Sc4GeSe3 [I4/mmm, No. 139], neutral V_Ge, 32-atom supercell, elemental reference states by DFT (PBEsol) -> defect formation enthalpy ΔH_f 2.64 eV
ScAu3 [Pmmn], (100) surface, 7.2 Å film by HSE03 -> work function 4.40 eV